Computed values

Calculations on RuBe3 [Pm-3m] with DFT (r2SCAN) yield a density of 5.63 g/cm³, a cohesive energy of 4.71 eV/atom and a states at Fermi level of 0.46 per eV per atom.
Calculations on MnNBr [Pmmn, #59] with r2SCAN+rVV10 yield a density of 4.96 g/cm³, an energy above competing phases of 265 meV/atom, a cohesive energy of 3.82 eV/atom and a states at Fermi level of 0.08 per eV per atom.